Computed values

CuLiO₂ in No. 141 by r²SCAN+U, Reuss's bound at 300 K => r2SCAN+U Reuss bulk modulus BR at 300 K 122.6 GPa
Nb₄Ti₄Pb₃Ba₄O₂₄(100) surface in No. 111 by r²SCAN (remark: perhaps lowered by a distortion) => γ_surf 0.86 J m-2
cadmium silicon diphosphide (CdSiP₂) in No. 33 by r²SCAN => rigidity modulus 42 GPa, Young's modulus (Y) 107 GPa
Ba16Mn8O25 in P2 by r²SCAN+U => largest atomic magnetic moment 3.86 μB, magnetization 0.00 T, min(E_non-FM) − EFM -81 meV per magnetic atom
InGa2N3 in Cmc21 by r²SCANh => calculated bandgap energy 2.10 eV
Al₄Pt₃Si₄(041) surface in No. 72 by r²SCAN => E_vac − EF 4.82 eV
Fe5AlS8 in F-43m, (311) surface, no spin by GGA-PBEsol => γ_surf 0.86 J m-2
HfGeBr4Cl2 in P1 by r²SCAN => calculated bandgap energy 3.38 eV